Simulation summary

formula; symmetry; case; theory; result
B2 Co1 Ir1 Sr1; #119; 193Ir Mössbauer spectrum; DFT-r2SCAN; Ir isomer shift relative to Ir metal 1.23 mm/s
F10 Ir1 Rb4; #87; 193Ir Mössbauer spectrum; DFT-r2SCAN; Ir isomer shift relative to Ir metal -0.68 mm/s
Ge3 Ir2 La3; #63; 193Ir Mössbauer spectrum; DFT-r2SCAN; Ir isomer shift relative to Ir metal 0.59 mm/s
Ga1 Ir2 Sc3; #123; 193Ir Mössbauer spectrum; DFT-r2SCAN; Ir isomer shift relative to Ir metal 1.17 mm/s
Pd2IrO6; Pnnm; 193Ir Mössbauer spectrum; DFT-r2SCAN; Ir isomer shift relative to Ir metal -0.30 mm/s
Ca3 Ga2 Ir2; #57; 193Ir Mössbauer spectrum; DFT-r2SCAN; Ir isomer shift relative to Ir metal 1.02 mm/s
Co5 Ir1 La12; #12; 193Ir Mössbauer spectrum; r²SCAN+rVV10; Ir isomer shift relative to Ir metal 3.87 mm/s
Ga1 Ir2 Si1 Sr2; #99; 193Ir Mössbauer spectrum; DFT-r2SCAN; Ir isomer shift relative to Ir metal -0.12 mm/s
C2 Ir1 Ti4; #63; 193Ir Mössbauer spectrum; DFT-r2SCAN; Ir isomer shift relative to Ir metal 2.53 mm/s
Ag2 Ir1 Mg3; #65; 193Ir Mössbauer spectrum; DFT-r2SCAN; Ir isomer shift relative to Ir metal -0.03 mm/s
Ga1 Ir2 Mg2; #127; 193Ir Mössbauer spectrum; DFT-r2SCAN; Ir isomer shift relative to Ir metal 0.29 mm/s
Ge4 Ir1 La2 Pt3; #115; 193Ir Mössbauer spectrum; DFT-r2SCAN; Ir isomer shift relative to Ir metal -0.54 mm/s
Ag1 F5 Ir1; #15; 193Ir Mössbauer spectrum; DFT-r2SCAN; Ir isomer shift relative to Ir metal -1.96 mm/s
Hf1 Ir4 Sn1 Zn2; #123; 193Ir Mössbauer spectrum; DFT-r2SCAN; Ir isomer shift relative to Ir metal -0.57 mm/s
NdIrGe; Pnma; 193Ir Mössbauer spectrum; DFT-r2SCAN; Ir isomer shift relative to Ir metal 0.46 mm/s
Ga3 Ir1 Mg2; #194; 193Ir Mössbauer spectrum; DFT-r2SCAN; Ir isomer shift relative to Ir metal -0.30 mm/s
Al4 Ir2 La1 Ru1; #166; 193Ir Mössbauer spectrum; DFT-r2SCAN; Ir isomer shift relative to Ir metal 0.27 mm/s
Ca2 Cu3 Ir1; #166; 193Ir Mössbauer spectrum; DFT-r2SCAN; Ir isomer shift relative to Ir metal 0.95 mm/s
Zr3Rh2Ir; Cmmm; 193Ir Mössbauer spectrum; DFT-r2SCAN; Ir isomer shift relative to Ir metal 2.03 mm/s
Ir1 Mn1 Ni4; #65; 193Ir Mössbauer spectrum; DFT-r2SCAN; Ir isomer shift relative to Ir metal 0.79 mm/s
B1 Cu2 Ir3 Mg3; #189; 193Ir Mössbauer spectrum; DFT-r2SCAN; Ir isomer shift relative to Ir metal -0.23 mm/s
In1 Ir1 N1 Sr2; #123; 193Ir Mössbauer spectrum; DFT-r2SCAN; Ir isomer shift relative to Ir metal 1.30 mm/s
SrIrIn3Ga; Pmma; 193Ir Mössbauer spectrum; DFT-r2SCAN; Ir isomer shift relative to Ir metal -0.36 mm/s
Bi2 In8 Ir1; #2; 193Ir Mössbauer spectrum; DFT-r2SCAN; Ir isomer shift relative to Ir metal -0.57 mm/s
Ca2FeIr2; Immm; 193Ir Mössbauer spectrum; DFT-r2SCAN; Ir isomer shift relative to Ir metal 2.09 mm/s
Ir1 Pd1 Sc1 Y1; #216; 193Ir Mössbauer spectrum; DFT-r2SCAN; "Ir isomer shift relative to Ir metal 2.01 mm/s; ΔE_Q(Ir) 0.00 mm/s"
Cd1 Ir1 La2 O6; #14; 193Ir Mössbauer spectrum; DFT-r2SCAN; Ir isomer shift relative to Ir metal -1.12 mm/s
Ir1 La2 O2 P2 Zr1; #115; 193Ir Mössbauer spectrum; DFT-r2SCAN; Ir isomer shift relative to Ir metal -0.62 mm/s
B4 In1 Ir4; #86; 193Ir Mössbauer spectrum; DFT-r2SCAN; Ir isomer shift relative to Ir metal -0.18 mm/s
Ir1 Pd1 Sn2; #26; 193Ir Mössbauer spectrum; DFT-r2SCAN; Ir isomer shift relative to Ir metal -0.67 mm/s
Sc4IrZn3; P4/mmm; 193Ir Mössbauer spectrum; DFT-r2SCAN; Ir isomer shift relative to Ir metal 1.81 mm/s
Ir1 Pd4 Pt4; #139; 193Ir Mössbauer spectrum; DFT-r2SCAN; Ir isomer shift relative to Ir metal -0.44 mm/s